Computed values

With DFT-HSE06, we obtain for Al₅GaP₆ (space group P4̄m2, No. 115) (under 3 GPa) a calculated smallest direct gap of 2.224 eV. With DFT-HSE06, we obtain for YTlGeBr6 (space group P312) a calculated smallest direct gap of 4.265 eV and a hole mass (harmonic mean over directions) of 1.962 m_e. With DFT (LDA), we obtain for Ag2HgSnSTe3 (space group Cm) a lowest optical phonon at the zone centre (negative if imaginary) of 24.45 cm⁻¹. Calculations on SrMgGa2 (space group R3m) with DFT-PBEsol (remark: without LO-TO splitting) yield a highest zone-center phonon frequency of 213 cm⁻¹. Calculations on Ir₃CoSb₄TeSe₃ (space group R3, No. 146) with DFT-HSE06 yield a highest zone-centre vibration of the computed cell of 255.8 cm⁻¹ and an energy of mixing from Ir4Sb4TeSe3 and Co4Sb4TeSe3 in the R3 structure of 15.45 meV/atom. Calculations on Ca₂NaAsO (space group P4/mmm, No. 123) (with the lattice vectors of NaCa₂SbO) with DFT-HSE06 yield a mean distance to the nearest neighbour of 2.556 Å and a mean distance from the As site to its 12 nearest neighbours of 3.353 Å. With DFT-r2SCAN, we obtain for HgCs₂GeSe₄ (space group I4̄2m, No. 121) (under uniaxial strain of -2.4% in the [110] direction) a lowest optical phonon at the zone centre (negative if imaginary) of 33.39 cm⁻¹, a mean electronic relative permittivity of 5.117 and a long-wavelength refractive index (mean over directions) of 2.262. Calculations on Al₃CoPt₂Ti₃ (space group P6̄2m, No. 189) with HISS yield a bulk modulus of 185 GPa. Calculations on AlInSc₂N₄ (space group P3m1, No. 156) with DFT-PBEsol yield a mean electron effective mass of 0.30 electron masses. Calculations on Cs4TlI3Cl2 (space group P1) with DFT-r2SCAN yield a calculated band gap of 4.22 eV. With DFT-r2SCAN, we obtain for Cu₂AuPtPd (space group Cm, No. 8) a shortest distance from Pt to its first shell of neighbours of 2.621 Å and a longest distance from Pt to its first shell of neighbours of 2.794 Å. Calculations on Al₃CuNi₂ (space group Cmmm, No. 65) (under 10 GPa) with HISS yield a density of states within about 0.2 eV of the Fermi level of 0.186 states/eV per atom. With DFT-PBEsol, we obtain for SrBa₃Si₂S₈ (space group C2, No. 5) a formation energy of -1.64 eV per atom. Calculations on Zn₄BeSeTe₄ (space group Imm2, No. 44) (+1.5% (001) biaxial strain, out-of-plane dimension fixed) with vdW-DF3-opt1 yield a calculated band gap of 1.19 eV. With DFT-r2SCAN, we obtain for Al7P4As3 (space group R3) a density of 2.964 g/cm³, a mean distance to the nearest neighbour of 2.391 Å, a lattice constant a of 10.40 Å, a lattice constant c of 9.634 Å and a mean distance from As to its 4 nearest neighbours of 2.447 Å. Calculations on Ga₄P₂BiSb (space group P4̄m2, No. 115) with PET-OMAD-S (machine-learned potential) yield a shear modulus (Hill average) of 29.65 GPa, a Young's modulus (Hill average) of 75.96 GPa, an elastic constant C11 of 103.6 GPa, an elastic constant C12 of 26.61 GPa, an elastic constant C13 of 43.64 GPa and an elastic constant C33 of 85.62 GPa. Calculations on Al₃NiMg₂ (space group P6₃/mmc, No. 194) with TASK yield a density of states within about 0.4 eV of the Fermi level of 0.262 states/eV per atom. With DFT-PBEsol, we obtain for CdBe₄MgTe₆ (space group P3, No. 143) a bulk modulus of 51 GPa. With DFT-PBEsol, we obtain for AuRbH₂I₄ (space group I222, No. 23) a volume of 32.7 Å³ per atom. With DFT (LDA), we obtain for Sn₆STe₅ (space group P3̄m1, No. 164) a formation energy of -0.27 eV per atom. With DFT-PBEsol, we obtain for Mg₂Pt (space group Fm3̄m, No. 225) a volume of 20.0 Å³ per atom. With DFT-PBEsol, we obtain for SiGeO4 (space group P1) (+1% biaxial strain in the (100) plane) a static dielectric constant of 5.4. Calculations on CuPtMo₂ (space group Pmm2, No. 25) with DFT-r2SCAN yield a density of 12.94 g/cm³, a mean distance to the nearest neighbour of 2.665 Å, a lattice constant a of 2.689 Å, a lattice constant b of 4.408 Å, a lattice constant c of 4.877 Å and a mean distance from the Cu site to its 12 nearest neighbours of 2.729 Å. Calculations on rhombohedral MoS₂ (under uniaxial strain of +1% in the [0001] direction) with HSE06+D3(BJ) yield a calculated smallest direct gap of 2.181 eV.